hexagonal Ti₂SnN (No. 194) | r2SCAN, for the best-conducting or the mean polarisation (remark: above a zero of ε1 at 2.84 eV that is too damped to count) | ħω_p of the lowest plasmon (most conductive polarisation or polarisation average): 15.48 eV
UHf4N6 (Cmcm) | r2SCAN, for the best-conducting or the mean polarisation (remark: above a zero of ε1 at 2.28 eV that is too damped to count) | ħω_p of the lowest plasmon (most conductive polarisation or polarisation average): 15.26 eV
orthorhombic TiMoAs₂ (No. 26) | r2SCAN, for the best-conducting or the mean polarisation (remark: above a zero of ε1 at 0.92 eV that is too damped to count) | ħω_p of the lowest plasmon (most conductive polarisation or polarisation average): 21.50 eV
hexagonal GaTi₄N₃ (No. 194) | r2SCAN, for the best-conducting or the mean polarisation (remark: above a zero of ε1 at 1.20 eV that is too damped to count) | ħω_p of the lowest plasmon (most conductive polarisation or polarisation average): 13.70 eV
tetragonal Pr₄SiSe₃ (No. 139) | r2SCAN+rVV10, for the best-conducting or the mean polarisation (remark: above a zero of ε1 at 1.47 eV that is too damped to count) | ħω_p of the lowest plasmon (most conductive polarisation or polarisation average): 14.31 eV
CaLaGe2 (Amm2) | r2SCAN, for the best-conducting or the mean polarisation (remark: above a zero of ε1 at 0.84 eV that is too damped to count) | ħω_p of the lowest plasmon (most conductive polarisation or polarisation average): 12.92 eV
rhombohedral Ca₂Au₁₀Bi₃ (No. 160) | r2SCAN+rVV10, for the best-conducting or the mean polarisation (remark: above a zero of ε1 at 0.75 eV that is too damped to count) | ħω_p of the lowest plasmon (most conductive polarisation or polarisation average): 11.21 eV
1T-palladium disulfide | r2SCAN, for the best-conducting or the mean polarisation (remark: above a zero of ε1 at 0.39 eV that is too damped to count) | ħω_p of the lowest plasmon (most conductive polarisation or polarisation average): 5.95 eV
cubic V₄Co₂N (No. 227) | r2SCAN, for the best-conducting or the mean polarisation (remark: above a zero of ε1 at 0.25 eV that is too damped to count) | ħω_p of the lowest plasmon (most conductive polarisation or polarisation average): 14.04 eV
Th2GeSi (Pmc21) | r2SCAN, for the best-conducting or the mean polarisation (remark: above a zero of ε1 at 0.60 eV that is too damped to count) | ħω_p of the lowest plasmon (most conductive polarisation or polarisation average): 14.74 eV
orthorhombic Sc₅Sb₄Se (No. 71) | r2SCAN, for the best-conducting or the mean polarisation (remark: above a zero of ε1 at 0.73 eV that is too damped to count) | ħω_p of the lowest plasmon (most conductive polarisation or polarisation average): 16.12 eV
tetragonal ScAg₂In₄ (No. 139) | r2SCAN, for the best-conducting or the mean polarisation | ħω_p of the lowest plasmon (most conductive polarisation or polarisation average): 11.22 eV
eta-carbide-type Zr₄Pd₂O | r2SCAN, for the best-conducting or the mean polarisation (remark: above a zero of ε1 at 0.44 eV that is too damped to count) | ħω_p of the lowest plasmon (most conductive polarisation or polarisation average): 14.62 eV
tetragonal Zr₉Pt₁₁ (No. 87) | r2SCAN, for the best-conducting or the mean polarisation (remark: above a zero of ε1 at 1.66 eV that is too damped to count) | ħω_p of the lowest plasmon (most conductive polarisation or polarisation average): 13.11 eV
hexagonal NbVInC (No. 186), wavelength: 633, thickness: 10 | PBEsol, for the best-conducting or the mean polarisation (remark: above a zero of ε1 at 0.83 eV that is too damped to count) | ħω_p of the lowest plasmon (most conductive polarisation or polarisation average): 16.83 eV
tetragonal Fe₃Co₄Si (No. 139) | r2SCAN, for the best-conducting or the mean polarisation (remark: above a zero of ε1 at 1.13 eV that is too damped to count) | ħω_p of the lowest plasmon (most conductive polarisation or polarisation average): 17.72 eV
ThCoSn (P-62m) | r2SCAN+rVV10, for the best-conducting or the mean polarisation (remark: above a zero of ε1 at 0.47 eV that is too damped to count) | ħω_p of the lowest plasmon (most conductive polarisation or polarisation average): 15.01 eV
monoclinic La₅Ge₅Si₂ (No. 12) | r2SCAN, for the best-conducting or the mean polarisation (remark: above a zero of ε1 at 0.91 eV that is too damped to count) | ħω_p of the lowest plasmon (most conductive polarisation or polarisation average): 13.73 eV
orthorhombic Ti₅Mo₃ (No. 25) | r2SCAN+rVV10, for the best-conducting or the mean polarisation (remark: above a zero of ε1 at 2.93 eV that is too damped to count) | ħω_p of the lowest plasmon (most conductive polarisation or polarisation average): 11.19 eV
cubic Bi₁₂ScO₂₀ (No. 197) | r2SCAN, for the best-conducting or the mean polarisation | ħω_p of the lowest plasmon (most conductive polarisation or polarisation average): 0.50 eV
monoclinic HfZr₅N₄ (No. 12) | r2SCAN, for the best-conducting or the mean polarisation (remark: above a zero of ε1 at 1.42 eV that is too damped to count) | ħω_p of the lowest plasmon (most conductive polarisation or polarisation average): 15.63 eV
cubic Ho₃SnN (No. 221) | r2SCAN, for the best-conducting or the mean polarisation | ħω_p of the lowest plasmon (most conductive polarisation or polarisation average): 0.87 eV
hexagonal Sc₃Hf₂Sb₃ (No. 193) | r2SCAN+rVV10, for the best-conducting or the mean polarisation (remark: above a zero of ε1 at 0.96 eV that is too damped to count) | ħω_p of the lowest plasmon (most conductive polarisation or polarisation average): 16.76 eV
hexagonal Hf₉W₄Se (No. 194) | r2SCAN, for the best-conducting or the mean polarisation (remark: above a zero of ε1 at 0.47 eV that is too damped to count) | ħω_p of the lowest plasmon (most conductive polarisation or polarisation average): 20.23 eV
InNbS2 (P-6m2) | r2SCAN+rVV10, for the best-conducting or the mean polarisation (remark: above a zero of ε1 at 0.35 eV that is too damped to count) | ħω_p of the lowest plasmon (most conductive polarisation or polarisation average): 19.69 eV
orthorhombic La₃SiN (No. 62), wavelength: 1550, thickness: 10 | PBEsol, for the best-conducting or the mean polarisation (remark: above a zero of ε1 at 1.18 eV that is too damped to count) | ħω_p of the lowest plasmon (most conductive polarisation or polarisation average): 11.53 eV
orthorhombic MnCo₅Ga₆ (No. 71) | r2SCAN, for the best-conducting or the mean polarisation (remark: above a zero of ε1 at 0.86 eV that is too damped to count) | ħω_p of the lowest plasmon (most conductive polarisation or polarisation average): 18.31 eV
hexagonal Ti₂InC (No. 194) | r2SCAN, for the best-conducting or the mean polarisation (remark: above a zero of ε1 at 0.69 eV that is too damped to count) | ħω_p of the lowest plasmon (most conductive polarisation or polarisation average): 15.02 eV
monoclinic Zr₄N₅ (No. 12) | r2SCAN, for the best-conducting or the mean polarisation (remark: above a zero of ε1 at 1.49 eV that is too damped to count) | ħω_p of the lowest plasmon (most conductive polarisation or polarisation average): 14.90 eV
rhombohedral TaNbC₂ (No. 166) | r2SCAN, for the best-conducting or the mean polarisation (remark: above a zero of ε1 at 2.50 eV that is too damped to count) | ħω_p of the lowest plasmon (most conductive polarisation or polarisation average): 18.35 eV
rhombohedral Li₄Pd₃ (No. 166) | r2SCAN, for the best-conducting or the mean polarisation | ħω_p of the lowest plasmon (most conductive polarisation or polarisation average): 7.31 eV
trigonal Rh₇Pt₂ (No. 162) | r2SCAN, for the best-conducting or the mean polarisation | ħω_p of the lowest plasmon (most conductive polarisation or polarisation average): 8.58 eV